DFT results

Calculations on Ba2IrZnO6 in Fm-3m (at 3 GPa) with MS-B86bl (remark: not the ground state) yield a maximum site-projected spin moment of 1.482 Bohr magnetons.